First-principles data

With transition-state theory on HSE06-D3(BJ)//r2SCAN+rVV10, we obtain for the reaction O-H* + Ru(EtCp)2 → O-Ru(EtCp)* + EtCpH (Ru(EtCp)2 = bis(ethylcyclopentadienyl)ruthenium) at a full inhibitor layer of (dimethylamino)trimethylsilane (bound by SiMe3(NMe2) + H* → SiC3H9* + C2H7N; 2.8 per nm²), less one molecule per cell, on amorphous SiO2 with 4.1 OH/nm² (cell footprint 1.45 nm², gas pressure set to 10 Pa) (remark: not checked against measurements; one patch of a glass that a learned potential made; the slab has a lower form; with estimated vibrations) a common logarithm of the net per-site reaction rate in s⁻¹ at 150 °C, competition from other reactions ignored of -28.0, a common logarithm of the net per-site reaction rate in s⁻¹ at 250 °C, competition from other reactions ignored of -23.3 and a common logarithm of the net per-site reaction rate in s⁻¹ at 350 °C, competition from other reactions ignored of -20.1.